{"formula": "amorphous CaMgSi2O6", "case": "reaction Si-O + HF → Si-F + H-O of one molecule with one Si-O bond, at one 1.65 Å bond picked as typical, with the attacked Si bonded to 4 O, and the leaving O to 2 Si at an angle of 121° to the bond", "xc": "transition-state theory on r2SCAN+rVV10", "remark": "not checked against measurements; a learned potential made the glass; other bonds change too; may be several orders of magnitude too high; the search is unsure in glasses with a metal; rough, as the saddle's unstable mode wasn't resolved; no tunnelling or back reaction", "log10 of the rate per bond in s⁻¹ (in equilibrium with the gas at 1 bar, 25 °C)": -18.5}
{"formula": "bare β-Si3N4(10-10)", "case": "Cl atom (bonded to Si of the surface; one of 2 alike) of reacted ZrCl4 (split into Cl2Zr (on N and Si) and 2 × Cl (on Si)), coverage 0.76 per nm²", "xc": "r2SCAN on r2SCAN+rVV10 geometries", "remark": "other products may be lower", "Bader charge of Cl (ground state) [e]": -0.77, "Bader charge of Cl (with the core hole, counting its charge) [e]": 0.02, "adsorbate's gain of Bader electrons with the core hole (which overstates the charge transfer)": 0.19}
{"formula": "gas-phase ion-pair formation e⁻ + MnEt(CO)4 → Mn(CO)4⁻ + C2H5⁺ + e⁻", "xc": "r2SCAN-D4//ωB97X-D3(BJ)", "remark": "not checked against measurements", "thermochemical threshold energy at 0 K [eV]": 8.26}
{"formula": "amorphous In-Zn mixed oxide with a molar In-to-Zn ratio of 1:5", "case": "O atom (bonded to 2 In and 2 Zn; 2.99 Å from the defect) at interstitial H (charge -1; as H on metal; nearest metals In at 1.8 Å, Zn at 2.7 Å, In at 2.8 Å, Zn at 2.9 Å and Zn at 2.9 Å)", "xc": "r2SCAN", "remark": "not checked against measurements; a learned potential made the glass; usually not the lowest form at this charge; includes a lasting rearrangement of the glass; without the cell's charged background, about 0.2 eV higher per unit of positive charge; with the core hole its sign may differ", "initial-state O 1s binding-energy shift (relative to its element's mean in the defect-free film) [eV]": -0.12, "initial-state O 1s binding-energy shift (relative to the same atom without the defect) [eV]": 0.07}
{"formula": "solid Ti(C9H16NO2)2(NEt2)2 (C9H16NO2 has SMILES COCCCN=C(C)C=C(C)[O-])", "case": "molecular crystal, space group C2/c, Z = 2 in the primitive cell, hypothetical structure based on the Zr analogue", "xc": "r2SCAN-D4//rev-vdW-DF2", "remark": "the same calculation in rev-vdW-DF2 missed its lab check on differences between like compounds", "static sublimation energy (no vibrations) [kJ/mol]": 141.8, "sublimation enthalpy at 298 K (estimated as the static energy minus 2RT) [kJ/mol]": 136.8, "D4 dispersion part of the static sublimation energy [kJ/mol]": 101.9}
{"formula": "reaction Cu(hfac)2* + H* → Cu(hfac)* + Hhfac* on Al/Cu-terminated η2-CuAl(001) (axes b < c < a)", "case": "Hhfac: hexafluoroacetylacetone (enol), hfac: hexafluoroacetylacetonate", "xc": "rev-vdW-DF2", "remark": "this method puts whole depositions too far uphill", "reaction energy (each species adsorbed separately) [eV]": -1.18}
{"formula": "Ir", "sg": "Fm-3m", "case": "solute W on the (111) surface, unreconstructed, with the B step (close-packed, with a triangular microfacet), on the vicinal (332) surface with terraces 12.5 Å wide, one W per 8.1 Å of step, with W attached to the step as an adatom", "xc": "RPBE on rescaled PBEsol geometries", "magnetic moment of W [μB]": 0.0}
{"formula": "bare (110) face of InP", "case": "Cl atom (bonded to In of the surface) of reacted SiCl4 (split into Cl3Si (on P) and Cl (on In)), at a coverage of 0.68/nm²", "xc": "r2SCAN ΔSCF on r2SCAN+rVV10 geometries", "remark": "its lab check passed, but had no case like this; other products may be lower", "core-level Cl 2p3/2 binding energy (from the vacuum level of the adsorbate-free surface, calibrated to one measured line) [eV]": 202.56}
{"formula": "amorphous SiO2 with 4.1 OH/nm²", "case": "band of the rock of CH3 bonded to N (the lower in wavenumber of 2 such; 3 modes per cell) at the reacting site after the step O-H* + Hf(NEtMe)4 → O-Hf(NEtMe)3* + HNEtMe, 1.5 nm² per periodic cell", "xc": "rev-vdW-DF2", "remark": "such values missed their lab check in r2SCAN+rVV10; one small patch, and a learned potential made the glass; the product may have lower forms", "harmonic wavenumber (intensity-weighted mean) [cm-1]": 1077}
{"formula": "hexagonal niobium disilicide (NbSi2)", "sg": "P6222", "case": "Pt(Si), chemical potentials bounded by the elemental phases or spontaneous vacancy formation, competing compounds not considered", "xc": "RPBE on r2SCAN geometries", "remark": "not checked against measurements", "solution energy (Nb-rich, Pt from bulk Pt) [eV]": -0.04, "solution energy (Si-rich, Pt from bulk Pt) [eV]": 0.75}
{"formula": "Cl loss from SiHCl3* to give SiHCl2* and Cl* on the Si-terminated (111) facet of CoSi2 already carrying 5.4 Co adatoms per nm²", "case": "slab cell with a surface area of 1.12 nm²", "xc": "harmonic transition-state theory on rev-vdW-DF2", "remark": "this method missed its lab check on clean surfaces' barriers; the program warned about an electronic state; DFT didn't follow the whole path", "log10 of the backward rate constant in s⁻¹ (300 °C, per site at unit coverages)": -3.9, "log10 of the reaction probability per collision from the gas (300 °C)": 0.0}
{"formula": "Hf–O bond cleavage in HfF3-OHf(OH)3 (a cluster model of HfO2) by OH⁻ in aqueous solution", "case": "3 additional explicit water molecules, 1 M etchant, hydrolysis", "xc": "ωB97M-V/SMD//B3LYP-D4", "remark": "this method missed its lab check; the metal has fewer neighbors than in many solids, so may react far more easily than its film; the metal may hold too few waters; ωB97M-V's barriers on metals are below measured ones; forms with a further bridge, which can be much lower, were left out", "Gibbs energy barrier at 25 °C (largest rise from the reactants or any minimum reached first) [kJ/mol]": 66.6, "log10 of the Eyring rate per bond in s⁻¹ (25 °C, 1 mol/L of etchant)": 1.1}